r2SCAN run on Ag5Ga5Zn2 (space group C2/m) finished: C46 = -10.7 GPa
r2SCAN run on FeGaRu2 (space group Fm-3m) finished: C11 = 347 GPa, C12 = 180 GPa, C44 = 151 GPa
r2SCAN+U run on MnMoO6Sr2 (space group P1) finished: C24 = 0.5 GPa, C25 = -5.9 GPa, C26 = 1.0 GPa, C34 = -10.6 GPa, C35 = -3.7 GPa, C36 = 6.9 GPa
r2SCAN+rVV10 run on HAsTeO5 (space group P21/c) finished: C44 = 21.6 GPa, C55 = 23.1 GPa, C66 = 23.0 GPa, C15 = 7.0 GPa, C25 = -4.4 GPa, C35 = 6.3 GPa
r2SCAN+rVV10 run on AgLaSe4Sr2 (space group P2/m) finished: C46 = 4.4 GPa
r2SCAN+U run on MgNiO3 (space group Pnma) finished: C44 = 81.3 GPa, C55 = 149 GPa, C66 = 108 GPa
r2SCAN run on As8Fe3Pt (space group P2/m) finished: C11 = 262 GPa, C12 = 110 GPa, C13 = 65.8 GPa, C22 = 105 GPa, C23 = 48.5 GPa, C33 = 317 GPa
r2SCAN run on Mo5Nb4Ta (space group P4/mmm) finished: C11 = 396 GPa, C12 = 147 GPa, C13 = 148 GPa, C33 = 397 GPa, C44 = 57.3 GPa, C66 = 56.8 GPa
r2SCAN+rVV10 run on NO6TeY (space group Cmce) finished: C11 = 172 GPa, C12 = 7.6 GPa, C13 = 26.0 GPa, C22 = 48.8 GPa, C23 = 20.9 GPa, C33 = 72.7 GPa
r2SCAN run on Sr2Ni4Ga3Sn (space group P-4m2) finished: C11 = 143 GPa, C12 = 45.0 GPa, C13 = 68.7 GPa, C33 = 115 GPa, C44 = 34.1 GPa, C66 = 22.0 GPa
r2SCAN run on YAg8Zn4 (space group I4/mmm) finished: C11 = 161 GPa, C12 = 72.1 GPa, C13 = 71.6 GPa, C33 = 146 GPa, C44 = 19.3 GPa, C66 = 26.5 GPa
r2SCAN+rVV10 run on C28H24N2S2 (space group P-1) finished: C24 = -6.9 GPa, C25 = 0.4 GPa, C26 = -0.9 GPa, C34 = 0.1 GPa, C35 = 0.5 GPa, C36 = 1.6 GPa